Calculated properties

[r2SCAN+rVV10] GaCl3 adsorbed on bare CoSi2(111), ending in a Si-Co-Si trilayer, coverage 0.91 per nm², intact (remark: partly dissociated, with a bond stretched by over 18%; at best metastable, as a reacted form is lower in r2SCAN+rVV10): shortest Ga(adsorbate)-Co(surface) bond length = 2.30 Å, shortest Cl(adsorbate)-Si(surface) bond length = 2.23 Å, largest change in gallium-chlorine bond length on adsorption = 0.406 Å